Computed values

one-shot HSE06 on r2SCAN+rVV10 orbitals and geometries predicts that an unsupported (101) nanosheet comprising 6 cationic layers of t-ZrO2 (P42/nmc) (indexed on a 3.6 × 3.6 × 5.2 Å cell, with 2 H2O taken up on each face, doped with 2 Y for Zr and 1 O vacancy per 45 Å² cell, dopants in the second cation layer) (remark: not checked against measurements; includes a lasting rearrangement of the host; sensitive to the arrangement of H; the k-mesh can miss a band edge) has an ionization energy of the surface near the dopants of 6.93 eV, an ionization energy at the surface far from the dopants of 7.69 eV, an electron affinity (E_vac − E_C), near-dopant face of 1.39 eV, an electron affinity of the far surface of 2.16 eV and a computed band gap (counting any surface states) of 5.53 eV.

one-shot HSE06 on r2SCAN+rVV10 orbitals and geometries gives a freestanding HfO2 membrane with (111) faces and 6 cation layers, derived from the polar oIII polymorph (Pca2_1) (polar axis c, with 1 × (OH⁻ added on the positive face and H⁺ added on the negative face), doped with 2 N for O and 1 O vacancy per 45 Å² cell, dopants in the outermost cation layer at the polarization's negative face) (remark: not checked against measurements; includes a lasting rearrangement of the host; sensitive to the arrangement of H; the k-mesh can miss a band edge) an ionization potential (IP) on the positive-polarization side of 6.84 eV, an ionization potential (IP) of the negative polar face of 6.62 eV, an electron affinity (positive polarization face) of 1.75 eV, an electron affinity E_vac − E_C on the side with negative bound polarization charge of 1.53 eV and a computed band gap (counting any surface states) of 5.09 eV.

r2SCAN+rVV10 predicts that an isolated GeO2(001) slab of 10 cation planes built from the α-PbO2-like Pbcn phase (Miller indices referred to a 4.3 × 5.3 × 4.8 Å cell, clean surface) (remark: not checked against measurements; the k-mesh can miss a band edge) has an IP (average of both sides) of 9.10 eV and an electron affinity referenced to the mean vacuum level of the two surfaces of 6.12 eV.

r2SCAN+rVV10 predicts that the 6-cation-layer rutile (P42/mnm) SnO2(100) slab in vacuum (2×1, N-substituted faces, 1 × (2 N in place of 3 O) on each side per 30 Å² cell) (remark: the same calculation in HSE06 missed its lab check; the k-mesh can miss a band edge) has an ionisation energy I from bulk E_v (mean of top and bottom faces) of 6.95 eV.

r2SCAN+rVV10 predicts that a free-standing (112) film of 8 cation layers cut from tetragonal (P42/nmc) Hf0.5Zr0.5O2 (indexed on a 3.6 × 3.6 × 5.2 Å cell, Hf and Zr in alternate planes, with 3 HCl taken up on each face per 37 Å² cell) (remark: not checked against measurements; it may have no barrier to the lower form; sensitive to the arrangement of H; only metastable; the k-mesh can miss a band edge) has an E_vac − E_VBM at the surface with the higher E_vac of 8.10 eV, an IE (lower-E_vac face) of 7.95 eV, an E_vac − E_CBM at the surface with the higher vacuum level of 4.36 eV and an electron affinity (EA) on the lower-vacuum-level side of 4.21 eV.